Computed values

second transition state in the aqueous cleavage of the Si-As bond of SiF3-AsH2 (a cluster model of arsenic-doped silicon) by F⁻, 3 further explicit waters, etchant at 1 mol/L, associative path; at this point: Si-O forms | B3LYP-D4/C-PCM | Si-As distance (bond to the leaving group) 2.412 Å | magnitude of the imaginary frequency 74 cm-1 | Si-O distance (forming bond) 2.782 Å | angle between the forming bond and the bond to the leaving group 79 degrees